ScWTc2 in Fm-3m, (221) surface by r²SCAN => work function 3.83 eV
HfCoSi3 in Cmmm, (131) surface, non-spin-polarized by r²SCAN => work function 4.43 eV
Sc2Fe3Al in P6_3/mmc, (10-12) surface by r²SCAN => work function 3.37 eV
Ti2Co3Pt3 in Pmmm, (111) surface by r²SCAN => work function 4.49 eV
Ti3Be2Si3 in Cmcm, (114) surface by r²SCAN => work function 4.48 eV
YMn2Ge2 in I4/mmm, (001) surface by r²SCAN => work function 3.13 eV
Ca2AuN in Cmcm, (010) surface by r²SCAN => work function 3.99 eV
SmRh2Ge2 in I4/mmm, (001) surface by r²SCAN => work function 2.49 eV